Computed values

Crystal; Space group; Theory; Result
Na₂Sc(CO₃)(PO₄); P2₁/m, #11; r²SCAN; energy separation ΔE to the next valence band 0.00 eV
La₂B₈O₁₅; P2/c, #13; r²SCAN; "average Bader volume per La atom 17.5 Å3; average Bader volume per B atom 1.2 Å3; average Bader volume per O atom 11.5 Å3"